[PBEsol + non-self-consistent spin-orbit coupling on rescaled r2SCAN geometries] RhSi (No. 62), free-standing [001] nanowire (d = 0.62 nm), 14 atoms per unit cell, composition Rh7Si7, T = 300 K, transport along the wire axis (remark: not checked against measurements): G_ball = 1.07 G₀, area-normalized ballistic conductance = 0.279 ×10¹⁵ S/m², area-normalized ballistic conductance relative to bulk = 1.18, ratio of electrical conductivity to that of the bulk for a common constant relaxation time = 1.74
[r2SCAN+rVV10] Si(110) with H termination away from the reaction site, reaction SnH4(g) → SnH3* + H* (dissociative adsorption) at two bonded surface atoms (bare Si and bare Si), in-plane supercell area 1.25 nm²: length of the newly formed Sn-Si bond in the product = 2.59 Å, length of the newly formed H-Si bond in the product = 1.50 Å
[HSE06 on r2SCAN geometries] an extra Al atom in amorphous SiOCN with 11% H, charge +1, mean over cells (remark: not checked against measurements; the glass is a bond-switching model): diffusion barrier for 10 Å of travel starting at the global-minimum site = 3.10 eV
[ωB97X-D3(BJ)] gaseous CCl2BrI⁺, doublet, cation of: bromodichloroiodomethane (remark: the ion is at best metastable): q_Hirshfeld(C) = 0.01 e, Hirshfeld charge per Cl atom = 0.11 e, q_Hirshfeld(Br) = 0.27 e, q_Hirshfeld(I) = 0.50 e, Hirshfeld atomic spin population of carbon = 0.02, Hirshfeld spin population on each Cl atom = 0.00
[r2SCAN on HSE06 geometries] sinoite (N2OSi2), complex formed by a N-site vacancy and antisite O on the N sublattice, charge -1, spin 1/2, about C1 symmetry, nucleus: N with 3 Si at 1.69 to 1.88 Å, 1.88 Å from the atom with the most spin: ¹⁴N NQCC = -1.98 MHz, net spin within the atom's Voronoi cell = 0.075 electrons
[r²SCAN] amorphous In-Zn oxide (In:Zn = 1:2), In atom (bonded to 6 O; 3.66 Å from the defect) at an O vacancy (charge +2; the missing O was bonded to 1 In and 3 Zn; nearest metals Zn at 2.0 Å, Zn at 2.2 Å, In at 2.4 Å, Zn at 2.7 Å and Zn at 3.3 Å) (remark: such values missed their lab check, which had only other elements; a learned potential made the glass; includes a lasting rearrangement of the glass): ¹¹⁵In NQCC (C_Q) = 144 MHz, quadrupolar asymmetry parameter ηQ = 0.45
[r2SCAN+rVV10] 4-atom Cu nanocluster on a bare rutile TiO2(110) support, minimum-energy configuration found, non-reacted with the surface (remark: this method missed its lab check; depends on the slab's thickness): energy gain per atom on clustering of isolated adatoms (positive if clustering is favourable) = 0.58 eV, reaction energy for cluster(N) → cluster(N−1) + isolated adatom, all adsorbed = 0.75 eV, E/atom above the bulk metal = 1.45 eV, per-atom atomisation energy of the adsorbed cluster into gas-phase atoms, leaving the clean slab = 2.69 eV, reaction energy for dissociation into adsorbed fragments of 2 and 2 atoms = 0.49 eV
[r2SCAN+rVV10] amorphous GeO2, reaction Ge-O + H2O → Ge-OH + H-O of one molecule with one Ge-O bond, at one 1.77 Å bond picked for a low transition state and for a low product, with the attacked Ge bonded to 4 O, and the leaving O to 2 Ge at an angle of 114° to the bond (remark: not checked against measurements; a learned potential made the glass): energy of the molecular precursor state relative to the gas-phase molecule plus the empty glass = -0.67 eV
[r²SCAN] β-Ga2O3 (C2/m), interstitial H, charge +1: Bader charge of one Ga atom 2.6 Å from the defect center = 1.99 e, ⟨q_Bader⟩ over 2 O atoms at 3.3 Å from the defect centre = -1.29 e, Bader charge of one O atom 3.4 Å from the defect center = -1.29 e
[HSE06 ΔSCF on r2SCAN+rVV10 geometries] α-cristobalite SiO2(101) surface with 4.9 single silanol groups per nm², Cl atom (bonded to Al) of intact adsorbed AlCl3, adsorption density 0.61 nm⁻² (remark: its lab check passed, but had no case like this): Cl 2p3/2 binding energy (referenced to the vacuum level of the adsorbate-free surface, calibrated to one measured line) = 204.74 eV
[r2SCAN+rVV10] bare hexagonal La2O3(0001), reaction MoO2Cl2 → MoO2Cl* + Cl* (dissociative adsorption), 1.20 nm² cell (remark: not checked against measurements): E_ads of the unreacted molecule (negative = bound) = -2.61 eV, reaction energy from separated reactants to product = -3.19 eV
[ωB97M-V//ωB97X-D3(BJ)] the gas-phase dissociation ZnF(acac)⁺ → Zn(acac) + F⁺, acac: acetylacetonato (remark: not checked against measurements): dissociation energy D_0 = 13.95 eV